DFT results

* (101) face of α-cristobalite (SiO2) bearing 4.9 single silanols (≡Si–OH) per square nanometre, reaction O-H* + Al(OMe)3 → O-Al(OMe)2* + MeOH (first ligand exchange), computational cell spanning 1.63 nm^2: transition-state theory on RPBE//r2SCAN+rVV10 (remark: r2SCAN+rVV10 missed its lab check on barriers) log10 of the rate constant (s⁻¹) for reaction from the adsorbed state at 100 °C 10.4, log10 of the rate constant (s⁻¹) for reaction from the adsorbed state at 200 °C 10.6, log10 of the rate constant (s⁻¹) for reaction from the adsorbed state at 300 °C 10.7, log10 of the rate constant (s⁻¹) for reaction from the adsorbed state at 400 °C 10.7